Task: estimate the r2SCAN+rVV10 result for perovskite CaTiO3 with 1 La for Ca and 1 Na for Ca in 8 formula units (lowest arrangement found, stress-free, space group Pm) (remark: not checked against measurements).
Answer: average bond length at the Ca sites 2.482 angstrom, minimum bond length around Ca 2.317 angstrom, effective coordination number (ECoN) of Ca 7.9, maximum calcium offset with respect to its site in the ideal structure 0.27 angstrom, average bond length at the Na sites 2.534 angstrom and minimum bond length around Na 2.312 angstrom